We ran HSE06 on a learned potential's paths on barium vacancy diffusion in BaBiBSe<sub>4</sub> [C2/m] (ion charge: 2, path: the easiest) and found that its diffusion barrier is 0.82 eV. When Sm on Ag's site in AgCuS [Pnma] (in the growth that favours it most) is calculated with r2SCAN with HSE06 band edges (remark: further charges may be stable), the formation energy at the VBM for charge state +2 is 1.93 eV, the formation energy at the VBM for charge state +1 is 2.63 eV and the formation energy at the VBM for charge state 0 is 3.60 eV. We ran HSE06 on the N<sub>O</sub> defect in BaSbO<sub>2</sub>Cl [Cmcm] (remark: further charges may be stable) and found that its (-1/0) defect level above the top of the valence band is 1.23 eV and its (-1/0) defect level below the bottom of the conduction band is 2.75 eV. When the (010) surface of CaMg2Ga [Cmcm] (ending in Ca over 2 Mg) is calculated with r2SCAN, the surface energy is 0.78 J m⁻². We ran r2SCAN+rVV10 on HfTe2 [P63mc] and found that its E<sub>exf</sub> per unit area is 18.5 meV Å⁻², its exfoliation energy per atom is 85 meV per atom, its monolayer density of states at the Fermi level is 0.15 per eV per atom, its band overlap energy of an isolated layer is 0.05 eV and its monolayer work function is 4.82 eV. When the Ca<sub>i</sub> defect in K2NiF4-type Ca<sub>2</sub>SiO<sub>4</sub> [I4/mmm] is calculated with HSE06 (remark: further charges may be stable), the (+1/+2) defect level above the top of the valence band is 5.25 eV, the (+1/+2) defect level below the bottom of the conduction band is 0.88 eV, the (0/+1) defect level above the top of the valence band is 5.74 eV and the (0/+1) defect level below the bottom of the conduction band is 0.39 eV. We ran DD-RSH-CAM on Ga on N's site in Ca3Ga2N4 [C2/c] (site 8f at 0.12 0.33 0.02) (remark: further charges may be stable) and found that its (-2/-1) defect level above the top of the valence band is 3.00 eV and its (-2/-1) defect level below the bottom of the conduction band is 0.54 eV. We ran r2SCAN on the (3 1 0) face of usovite (Ba<sub>2</sub>CaMgAl<sub>2</sub>F<sub>14</sub>) (top layer half a plane of F, then 3 F, half a plane of F and 2 F) and found that its occupied surface-state level above the bulk VBM is 0.67 eV, its empty surface state depth below E<sub>C</sub> is 0.28 eV and its direction-averaged surface stress (tensile positive) is 1.2 N/m.